DFT results

[HSE06 with r2SCAN's spin-orbit shift] MoSeS/WSe2 bilayer: calculated band gap of WSe2 = 1.72 eV, calculated band gap of MoSeS = 1.94 eV
[r2SCAN+rVV10 with HSE06 band edges] I-42d MgGeAs2(110) on P-4m2 AlGaAs2(100) [zincblende (110)]: ΔEv (MgGeAs2 relative to AlGaAs2) = -0.0498 eV, ΔEc (MgGeAs2 relative to AlGaAs2) = -0.287 eV
[r2SCAN+rVV10 with HSE06 band edges] film of Sn(110) [I4_1/amd] on ZrO2(100) [P4_2/nmc], lattice match 2 (remark: this method failed a lab check: a barrier's change between two metals on one substrate): n-type barrier height = 1.75 eV, p-type barrier height = 3.94 eV
[r2SCAN+rVV10 with HSE06 band edges] Bi2Se3 on HfSSe (remark: this method failed a lab check: barrier for holes): ΔEv (HfSSe relative to Bi2Se3) = 0.132 eV
[HSE06 + SOC] Zn0.375Cd0.625Se/Zn0.5625Cd0.25Mg0.1875Se heterojunction, (001) orientation, at the in-plane lattice constant of InP: ΔEc (Zn0.5625Cd0.25Mg0.1875Se relative to Zn0.375Cd0.625Se) = 0.375 eV, ΔEv (Zn0.375Cd0.625Se relative to Zn0.5625Cd0.25Mg0.1875Se) = 0.138 eV, calculated band gap of Zn0.375Cd0.625Se = 1.62 eV, calculated band gap of Zn0.5625Cd0.25Mg0.1875Se = 2.13 eV
[r2SCAN+rVV10] P6222 NbSi2(0001) on P-6m2 InSe(0001) (remark: this method failed a lab check: work of separation): W_sep = 0.602 J/m2
[r2SCAN+rVV10] KLuS2(10-14) [R-3m] on GaAs(110) [F-43m]: W_sep = 0.548 J/m2, d_min (film–substrate) = 2.42 Å, interface dipole barrier = -1.29 eV
[r2SCAN+rVV10] Na(110) bonded to N-terminated Ta2N(11−21) (ε-Fe2N type): W_sep = 0.890 J/m2, work of adhesion (lesser of the work of separation and twice the metal surface energy) = 0.526 J/m2, angle of contact = 0 °, interlayer distance at the interface = 1.81 Å
[r2SCAN+rVV10] GaP(110) [F-43m] on SrTa2O6(001) [Pnma], lattice match 2: W_sep = 0.583 J/m2, d_min (film–substrate) = 1.99 Å, interface dipole barrier = 1.12 eV
[r2SCAN+rVV10] Al(100) [Fm-3m] on CaCN2(01-12) [R-3m]: d_min (film–substrate) = 2.09 Å, interface dipole barrier = 2.10 eV
[r2SCAN meta-GGA] SnTa (No. 198): G = 46.7 GPa, elastic modulus = 127 GPa
[r2SCAN+rVV10 with HSE06 band edges] ScCl3(0001) [R-3]/WSe2(0001) [P6_3/mmc] interface: ΔEv (ScCl3 relative to WSe2) = -3.85 eV, ΔEc (ScCl3 relative to WSe2) = -0.114 eV
[r2SCAN+rVV10 with HSE06 band edges] film of NbN(10-10) [P-6m2] on In6WO12(11-20) [R-3] (remark: this method failed a lab check: a barrier's change between two metals on one substrate): n-type barrier height = 0.686 eV, p-type barrier height = 3.03 eV
[r2SCAN+rVV10] P213 PdGa(110) on P-4m2 Ga2AsP(100) [zincblende (110)]: d_min (film–substrate) = 2.30 Å, interface dipole barrier = -0.302 eV
[G0W0 with the Bethe-Salpeter equation (from r2SCAN)] wolframite InTaO4 (P2/c) (remark: estimated for the indirect exciton, with the direct one at 5.25 eV): calculated optical energy gap from BSE on top of G0W0 = 5.05 eV
[r2SCAN+rVV10 with HSE06 band edges] GeSe(100) [Pnma]/La2SiO5(100) [P2_1/c] interface: ΔEv (GeSe relative to La2SiO5) = 2.76 eV, ΔEc (GeSe relative to La2SiO5) = -2.15 eV
[r2SCAN+rVV10 with HSE06 band edges] film of TaN(10-11) [P-6m2] on LaN(100) [Fm-3m] (remark: this method failed a lab check: a barrier's change between two metals on one substrate): n-type barrier height = -0.660 eV, p-type barrier height = 1.30 eV
[r2SCAN+rVV10] F-43m AlP(110) on F-43m BAs(110): W_sep = 1.32 J/m2, d_min (film–substrate) = 2.02 Å, interface dipole barrier = -0.213 eV
[r2SCAN+rVV10] Sc3ZnN2 (No. 194): DFT (r2SCAN+rVV10) work of adhesion to the copper (001) surface = 3.75 J/m2, wetting ratio Wad/2γ with Cu(001) (r²SCAN+rVV10) = 0.917
[r2SCAN+rVV10] Sm(0001) [P6_3/mmc] on TiGe2(111) [Fddd]: W_sep = 2.93 J/m2, d_min (film–substrate) = 2.86 Å, ΔΦ (Sm relative to TiGe2) = -1.05 eV
[r2SCAN+rVV10] TmMg(100) [Pm-3m] on CoAl(100) [Pm-3m]: W_sep = 4.41 J/m2, d_min (film–substrate) = 2.39 Å, ΔΦ (TmMg relative to CoAl) = -1.17 eV
[r2SCAN+rVV10 with HSE06 band edges] film of MoSi2(110) [I4/mmm] on ZnSiAs2(110) [I-42d] (remark: this method failed a lab check: a barrier's change between two metals on one substrate): n-type barrier height = 1.10 eV, p-type barrier height = 0.594 eV
[r2SCAN+rVV10 with HSE06 band edges] film of Nb2GaC(0001) [P6_3/mmc] on LaRhO3(110) [Pnma] (remark: this method failed a lab check: a barrier's change between two metals on one substrate): n-type barrier height = 0.904 eV, p-type barrier height = 1.24 eV
[r2SCAN+rVV10 with HSE06 band edges] monolayer MoTe2 on TiTe2 (remark: this method failed a lab check: a barrier's change between two contacts, against spectra): n-type barrier height = 1.12 eV, p-type barrier height = 0.253 eV
[r2SCAN+rVV10] CuPd(110) bonded to SrHfO3(001) (orthorhombic perovskite type): interlayer distance at the interface = 1.99 Å
[r2SCAN meta-GGA] In on InP(001): interfacial energy = 0.388 J/m2
[r2SCAN+rVV10] Cu(111) bonded to ZrO2(110) (polar orthorhombic hafnia structure) (remark: this method failed a lab check: a work of adhesion's change between two substrates): W_sep = 1.31 J/m2, work of adhesion (lesser of the work of separation and twice the metal surface energy) = 1.31 J/m2, angle of contact = 107 ° [expt.: Cu on ZrO2: work of adhesion 0.65 J/m² (liquid metal)]
[r2SCAN meta-GGA] Lu gate on a-HfSiO4 (remark: a learned potential made the glass): work function of the separated electrode = 3.00 eV, unrelaxed Wad = 3.65 J/m2
[r2SCAN+rVV10 with HSE06 band edges] F-43m GaP(100) on I-4 ZnAl2Te4(100): ΔEv (GaP relative to ZnAl2Te4) = -0.349 eV, ΔEc (GaP relative to ZnAl2Te4) = -0.332 eV
[r2SCAN meta-GGA] Ga4CaO7 (No. 15), (31-1) slab: γ_surf = 1.1 J/m2
[HSE06 with r2SCAN's spin-orbit shift] CdI2 on HfNCl: calculated band gap of HfNCl = 3.37 eV, calculated band gap of CdI2 = 3.12 eV
[HSE06 + SOC] Hg0.125Cd0.5625Mg0.3125S0.5625Se0.4375/MgS0.5Se0.3125Te0.1875 heterojunction, (001) orientation, at the in-plane lattice constant of Cd0.5Mg0.5Se: ΔEc (MgS0.5Se0.3125Te0.1875 relative to Hg0.125Cd0.5625Mg0.3125S0.5625Se0.4375) = 1.14 eV, ΔEv (Hg0.125Cd0.5625Mg0.3125S0.5625Se0.4375 relative to MgS0.5Se0.3125Te0.1875) = 0.0132 eV, calculated band gap of Hg0.125Cd0.5625Mg0.3125S0.5625Se0.4375 = 1.96 eV, calculated band gap of MgS0.5Se0.3125Te0.1875 = 3.12 eV